Task: estimate the vdW-DF2 result for a Pb-for-Mg substitution (PbMg) (site 3 of 3) in tetragonal Hf<sub>3</sub>Mg<sub>5</sub> (space group #123) (1 in 20) (remark: doubtful).
Answer: substitution energy 0.10 eV

Task: estimate the OFR2 result for a neutral Ge vacancy defect (VGe) (9-fold site) in trigonal GeTaTi (space group #157) (27-atom cell, from the pure elements) (remark: doubtful: it includes the strain energy of another functional's geometry).
Answer: formation energy 2.97 eV